1. TiS2 (P63/mmc): r2SCAN+rVV10 (remark: doubtful: it includes the strain energy of another functional's geometry) formation enthalpy -1.40 eV per atom; vs experiment: TiS2 (P-3m1): formation enthalpy = -400.8 kJ/mol (298.15 K)
2. NaCuMnTeSe (P3m1), 1 + 1 superlattice: vdW-DF-C09 (remark: doubtful: it includes the strain energy of another functional's geometry) formation enthalpy -0.29 eV per atom
3. δ′-niobium mononitride: rev-vdW-DF2 (remark: doubtful: it includes the strain energy of another functional's geometry) formation enthalpy -1.39 eV per atom; vs experiment: NbN (ε, hexagonal, P63/mmc): formation enthalpy = -234 kJ/mol
4. PtPdSi (P4/nmm, tetragonal): vdW-DF3-opt2 (remark: doubtful: it includes the strain energy of another functional's geometry) formation enthalpy -0.62 eV per atom
5. MoPt2-type VNi2: HSE06 hybrid DFT formation enthalpy -0.14 eV per atom
6. ordered LaGe0.25Si0.75 (Pmm2, orthorhombic): r2SCAN meta-GGA formation enthalpy -0.82 eV per atom
7. GaBiAl2O6 (R3, rhombohedral), SL with (m, n) = (1, 1): DFT-LDA (remark: doubtful: it includes the strain energy of another functional's geometry) formation enthalpy -2.67 eV per atom
8. ZnSbP (R3m, rhombohedral): GGA-PBEsol formation enthalpy 0.14 eV per atom
9. YLuAg2Te4 (P-3m1, trigonal), SL with (m, n) = (1, 1): DFT-LDA (remark: doubtful: it includes the strain energy of another functional's geometry) formation enthalpy -0.81 eV per atom
10. ZnSiSbAs (Pc, monoclinic), SL with (m, n) = (2, 2): DFT-LDA (remark: doubtful: it includes the strain energy of another functional's geometry) formation enthalpy -0.03 eV per atom
11. MnPtNi6 (P4/mmm, tetragonal), SL with (m, n) = (1, 1): HSE06 hybrid DFT (remark: doubtful: it includes the strain energy of another functional's geometry) formation enthalpy -0.17 eV per atom
12. LaIrPdSb2 (P4/nmm, tetragonal): r2SCAN meta-GGA formation enthalpy -0.93 eV per atom
13. Ru2NiPt8Au (Pmm2), 1 + 1 superlattice: r2SCAN meta-GGA (remark: doubtful) formation enthalpy 0.06 eV per atom
14. ZrTiTa2V4Ge4 (Pmm2, orthorhombic), SL with (m, n) = (1, 1): r2SCAN meta-GGA formation enthalpy -0.57 eV per atom
15. ordered Al0.5Ga0.5Te (P4/nmm, tetragonal), SL with (m, n) = (2, 2): HSE06 hybrid DFT (remark: doubtful: it includes the strain energy of another functional's geometry) formation enthalpy -0.26 eV per atom
16. Sc2Co3Ir3B4 (P6/mmm, hexagonal), SL with (m, n) = (1, 1): mBEEF (remark: doubtful: it includes the strain energy of another functional's geometry) formation enthalpy -0.54 eV per atom